Simulation summary

- gaseous IrCp(CO)(NH3), name: ammine(carbonyl)(cyclopentadienyl)iridium: binary-encounter-Bethe (BEB) theory on Hartree-Fock orbitals with an ωB97M-V threshold (remark: not checked against measurements; Hartree-Fock's electronic state may differ from DFT's) ⟨σ<sub>ion</sub> v⟩ for Maxwellian electrons at kT_e = 2 eV 2e-15 m³/s, ⟨σ<sub>ion</sub> v⟩ for Maxwellian electrons at kT_e = 3 eV 9.6e-15 m³/s, ⟨σ<sub>ion</sub> v⟩ for Maxwellian electrons at kT_e = 5 eV 4.3e-14 m³/s, ⟨σ<sub>ion</sub> v⟩ for Maxwellian electrons at kT_e = 10 eV 1.8e-13 m³/s